First-principles data

| Compound | System | Theory | Remark | Result |
|---|---|---|---|---|
| monoclinic HfO2 | nearest-neighbor Mg(Hf)–Cu(i) pair, net charge -1 e | r2SCAN | - | Bader charge of one O atom 3.1 Å from the defect center (higher value of the 2 types at that distance) -1.31 e; net Bader charge of one hafnium atom located 3.1 Å from the centre of the defect 2.63 e; net Bader charge of one hafnium atom located 3.3 Å from the centre of the defect 2.64 e; net Bader charge of one hafnium atom located 3.5 Å from the centre of the defect 2.63 e; net Bader charge of one oxygen atom located 3.7 Å from the centre of the defect -1.37 e; net Bader charge of one hafnium atom located 3.8 Å from the centre of the defect 2.61 e |
| hydroxylated anatase TiO2(001) slab with 4.7 terminally bound OH per nm² of surface | surface O atom (bonded to Ti, and to Ti of the adsorbate; accepting an H bond from O; 0.1 Å above the adsorbate-free surface's top heavy atom) beside the adsorbed product of the step O-H* + Ti(NEt2)4 → O-Ti(NEt2)3* + HNEt2, adsorbed at a surface density of 0.78 × 10¹⁴ per cm² | r²SCAN on r²SCAN+rVV10 geometries | the real surface's full reconstruction is left out; the product may have lower forms | Bader charge on O in the ground state -1.17 e; net Bader charge of the core-ionized oxygen atom, core-hole charge included -0.74 e |